First-principles data

Sr$_2$ZrTiO$_6$ (P4/mmm) / AM05 (remark: doubtful) / hole effective mass (harmonic mean over directions): 1.379 mₑ
InAlN$_2$ (Cm), ε_[010] = +1.2%, uniaxial / PBE+D3 / hole effective mass (harmonic mean over directions): 0.464 mₑ
Y$_3$Si$_6$N$_{11}$ (P4bm), ε_[001] = -2%, uniaxial / PBE / hole effective mass (harmonic mean over directions): 1.667 mₑ / strain energy per atom: 4.505 meV atom⁻¹ / uniaxial stress σ (positive in tension): -5.795 GPa
Zn5SSe2Te2 (R3m), +2.4% uniaxial strain along [11-20], other dimensions held / PBE (remark: doubtful: the differences between the cells may be largely numerical noise or rounding) / hole effective mass (harmonic mean over directions): 0.191 mₑ
TlScF$_4$ (P4/mmm) / LDA (remark: doubtful) / hole effective mass (harmonic mean over directions): 1.230 mₑ
HfTiO$_4$ (P2$_1$), ε_[100] = +1%, uniaxial / SCAN (remark: doubtful) / hole effective mass (harmonic mean over directions): 2.824 mₑ
GaPSe$_4$ (I$\bar{4}$), biaxial ε$_∥$ = -3.6%, (001) plane / revPBE+D3(BJ) (remark: doubtful: it relaxed to a cell whose proportions differ from the given one's by over 8%) / hole effective mass (harmonic mean over directions): 0.588 mₑ / strain energy per atom: 5.495 meV atom⁻¹ / average of the two in-plane principal stresses (tension taken as positive): -1.133 GPa
CdCl2-type NiCl$_2$, biaxial ε$_∥$ = -2%, (0001) plane / vdW-DF-C09 / hole effective mass (harmonic mean over directions): 1.146 mₑ / highest spin magnetic moment among all atomic sites: 1.413 μB / strain energy per atom: 6.122 meV atom⁻¹ / average of the two in-plane principal stresses (tension taken as positive): -2.679 GPa; vs experimental value: unstrained NiCl2 (CdCl2 type, R-3m): ordered moment 2.11 μB (for Ni)